* initially bare AlN(10-10) surface at HF coverage of 6.5 nm⁻², removal of one surface atom as NH3(g), 0.93 nm² slab cell: RPBE//r2SCAN+rVV10 (remark: not checked against measurements; an upper bound) removal energy (at the easiest site found, with any ligands taken from the surface) 5.48 eV
* otherwise bare Ge(001)-(2×1), reaction Cl* + H* → HCl(g) (recombinative desorption) at neighbouring atoms of two dimers in one row (Ge-Cl and Sn-H), in-plane supercell area 2.56 nm²: rev-vdW-DF2//r2SCAN+rVV10 (remark: not checked against measurements) reaction energy (to the separated products) 1.06 eV, reaction energy (to the adsorbed products, before desorption) 0.77 eV, desorption energy of the gaseous product 0.29 eV
* the reaction CH2CHC(O)CHCC* + O* → CHCHC(O)CHCC* + OH* on Rh(211): RPBE//rev-vdW-DF2 (remark: not checked against measurements) reaction energy (each species adsorbed separately) -0.01 eV
* a-InGaZnO4 (low density, 5.24 g/cc), O atom (bonded to 3 In and 1 Ga; 3.11 Å from the defect) at an O vacancy holding one H (charge +1; as H on metal; the missing O was bonded to 2 In and 1 Ga; nearest metals In at 2.0 Å, Ga at 2.0 Å, In at 2.1 Å, Ga at 3.0 Å and In at 3.5 Å): r²SCAN (remark: such values missed their lab check; a learned potential made the glass) quadrupole coupling C_Q of ¹⁷O 3.68 MHz, field-gradient asymmetry η 0.71
* alpha-quartz SiO2 (P3221), interstitial F next to interstitial H, net spin 1 μB at charge +1 and 0 μB at charge 0, in a metastable form at charge +1: HSE06 (remark: one charge would lose its carrier to a band) transition level above valence band (+1/0) -0.10 eV, transition level below conduction band (+1/0) 7.92 eV
* β-Ga2O3, Mo-on-Ga substitution, lowest-energy structure taken separately for each charge: DD-r2SCAN (remark: the supercell may bias an open shell's anisotropy; not checked against measurements) lowest principal value of the elastic dipole (positive if it expands the crystal) (charge +1, Fermi level at the valence band top) 4.9 eV, middle principal value of the elastic dipole (positive if it expands the crystal) (charge +1, Fermi level at the valence band top) 6.0 eV, highest principal value of the elastic dipole (positive if it expands the crystal) (charge +1, Fermi level at the valence band top) 8.4 eV
* an isolated pair of neutral N and Hf atoms, lowest electronic state found, head-on collision, by centre-of-mass energy: scalar-relativistic LDA (remark: not checked against measurements; lacks spin-orbit coupling, which matters here) distance of closest approach (at 1 eV) 1.293 Å, distance of closest approach (at 3 eV) 1.260 Å, distance of closest approach (at 10 eV) 1.174 Å, distance of closest approach (at 30 eV) 1.036 Å, distance of closest approach (at 100 eV) 0.842 Å
* surface reaction CH2CH* → C2H2* + H* on the Si-terminated PtSi(011) surface (axes b < a < c): harmonic transition-state theory on optB88-vdW//rev-vdW-DF2 (remark: the same calculation in rev-vdW-DF2 missed its lab check on barriers) log10 of the forward rate constant in s⁻¹ (200 °C) -3.3, log10 of the forward rate constant in s⁻¹ (300 °C) -0.7, log10 of the forward rate constant in s⁻¹ (400 °C) 1.2, log10 of the backward rate constant in s⁻¹ (300 °C, per site at unit coverages) -0.5